First-principles data

pristine W(100), one impact of a neutral 15 eV He atom, incident along the normal, on a line that passes 0.90 Å from W at the top and 1.31 Å from W 1.5 Å below the top, slab at 0 K by r²SCAN molecular dynamics (remark: not checked against measurements; one trajectory, not a mean) => kinetic energy of the reflected He 14.07 eV, share of its energy that the reflected He keeps 93.8 %, exit angle of the reflected He (from the normal) 41 degrees, scattering angle of the reflected He (from its incident direction) 139 degrees